At the PBE+D3(BJ) level, PdS2 (Pbca) shows a maximum first-shell bond length around palladium of 2.344 Å.

At the GGA-PBEsol level, Co3Pd (Imm2) (-3% axial strain in the [100] direction) shows a maximum first-shell bond length around palladium of 2.569 Å and a mean strain normal to the load axis of 0.871 %.

At the r²SCAN level, PtPdSi2 (Pmn2_1) (at p = 12 GPa) shows a maximum first-shell bond length around palladium of 2.847 Å and a volumetric change of -5.665 %.

According to r²SCAN, Ti2PtPdSi4 (Pm) (at p = 5 GPa) has a maximum first-shell bond length around palladium of 2.722 Å and a volumetric change of -3.126 %.

According to r²SCAN, PdAuSn8 (C222) (-2.25% biaxial strain in the (001) plane) has a maximum first-shell bond length around palladium of 2.804 Å and an εzz (z normal to the (001) plane) of 1.591 %.

According to GGA-PBE, PtPdAuIn (Pmm2) has a maximum first-shell bond length around palladium of 3.033 Å.

At the DFT-LDA level, CrPdOSe (Pm) (+0.8% axial strain in the [001] direction) shows a maximum first-shell bond length around palladium of 2.048 Å and a mean strain normal to the load axis of -0.409 %.

According to GGA-PBE, Fe3PtPd4Ni4 (Pmm2) has a maximum first-shell bond length around palladium of 2.786 Å.

At the rVV10 level, ZrPdS4 (P2/m) (-1.2% biaxial strain in the (100) plane) shows a maximum first-shell bond length around palladium of 2.489 Å and an εzz (z normal to the (100) plane) of 1.127 %.

According to r²SCAN, Pt2Pd2GeSi (Cm) (+1.2% uniaxial strain along [010]) has a maximum first-shell bond length around palladium of 3.083 Å and a mean strain normal to the load axis of -0.497 %.

According to GGA-PBEsol, PdNi3Si4 (Pm) (+1.2% axial strain in the [001] direction) has a maximum first-shell bond length around palladium of 2.755 Å and a mean strain normal to the load axis of -0.405 %.

At the GGA-PBEsol level, ordered PdTe0.5Se1.5 (P2_1) (-0.75% biaxial strain parallel to (010)) shows a maximum first-shell bond length around palladium of 2.674 Å and an εzz (z normal to the (010) plane) of 0.926 %.

According to GGA-PBE, PdNiZn2 (Pmmm) has a maximum first-shell bond length around palladium of 2.829 Å.

According to DFT-LDA, Rb2PdTe2 (Immm) (+1.5% biaxial strain in the (001) plane) has a maximum first-shell bond length around palladium of 2.624 Å and an εzz (z normal to the (001) plane) of -0.974 %.